First-principles data

Crystal; System; Method; Remark; Overall barrier (largest rise from any state to a later one, desorption included) [eV]
Ni(111) with a terrace I coverage of 1.2 nm⁻²; etch step *NiI + *I → NiI2(g) (the Ni is an adatom, and takes I from the terrace), surface area of 0.83 nm² per cell; r2SCAN+rVV10; "not checked against measurements; the open-shell product is less sure"; 4.16
OH-terminated SiO2(101) (α-cristobalite, single silanols, 4.9 OH nm⁻²); etch step (*O)3SiCl + HCl(g) + H2O(g) → (*O)2SiCl2 + *OH + H2O(g) (HCl breaking the Si-O back bond, with H2O as the proton's relay), simulation cell of 1.63 nm²; HSE06-D3(BJ)//r2SCAN+rVV10 with a CCSD(T) cluster correction; "r2SCAN+rVV10 missed its lab check on barriers; a better way to the gas may need less; a higher saddle may lie on the way; a lower path may exist; a proton is already shared or passed in the adsorbed state"; 2.31